Computed values

Be4 Mg2 N3 P1 (space group Cm, no. 8); PET-OMAD-S (machine-learned potential); transverse speed of sound in a polycrystal: 5.475 km/s; elastic Debye temperature: 852.8 K